Calculated properties

FeHfZrS5 (space group C2/m) was studied in HSE06+D3, where its net magnetic moment μ equals 0.00 μ_B/atom.